Computed values

ωB97M-V//ωB97X-D3(BJ) gives gaseous FCN (name: cyanogen fluoride) an energy change of the cation on relaxation from the neutral geometry of -0.34 eV.